Calculated properties

| Crystal | Space group | System | Theory | Remark | Substitutional energy [eV] |
|---|---|---|---|---|---|
| CuBC4N4 | P-43m | Bi substituting for C, 1 in 16 | PBEsol | - | 3.9 |
| SnNb6S8 | P-3 | O-on-S substitution (O_{S}) (6-fold site), 1/16 substitution | HSE06 | doubtful: this method may have relaxed the cell to another structure than the given one | -0.3 |
| Rh2FeSe4 | P-1 | Cu-on-Fe substitution (Cu_{Fe}), 1/4 substitution | MS-PBEl | doubtful: it includes the strain energy of another functional's geometry | 0.1 |
| HfSi2 | C2/c | Pb-on-Si substitution (Pb_{Si}) (next to 6 Hf and 2 Si), 1/20 substitution | PET-OMat-S (machine-learned potential) | - | 2.4 |
| YFeSi | P4/nmm | Ti substituting for Y, 1 in 8 | PBEsol | - | 0.4 |
| Au2YMg2 | I4/mmm | Ga-on-Au substitution (Ga_{Au}), 1/10 substitution | MS0 | doubtful: it includes the strain energy of another functional's geometry | 0.8 |
| Ir4Si5 | P21/m | Sb substituting for Ir (next to 3 Ir and 7 Si), 1 in 16 | r2SCAN+SOC | doubtful: it includes the strain energy of another functional's geometry | 5.3 |
| Al2IrV | Fm-3m | Pt-on-Ir substitution (Pt_{Ir}), 1/8 substitution | r2SCAN | - | -0.4 |
| Mg3Sr4 | Cmmm | Cu-on-Mg substitution (Cu_{Mg}), 1/12 substitution | r2SCAN | - | 0.9 |
| SrSiO3 | Pm-3m | Zr-on-Sr substitution (Zr_{Sr}), 1/8 substitution | HSE06 | doubtful: it includes the strain energy of another functional's geometry | 4.3 |
| beta-ZnP2 | P2_1/c | Au-on-Zn substitution (Au_{Zn}) (site 2 of 2), 1/16 substitution | PET-OMat-S (machine-learned potential) | - | 0.7 |
| Pt2MoSi3 | Pmc2_1 | Co-on-Pt substitution (Co_{Pt}) (10-fold site), 1/8 substitution | PET-OMat-S (machine-learned potential) | - | 0.5 |